Calculated properties

[DFT (r2SCAN)] Sr2ScNbO6 in P4/mmm (remark: doubtful): electron effective mass = 0.46 m_e
[DFT (PBE)] TiO2 in Fm-3m, cell parameters taken from ZrO2: electron effective mass = 0.97 m_e [measured: unstrained TiO2 (anatase, I41/amd): electron mass = 1 m_e (single crystal)]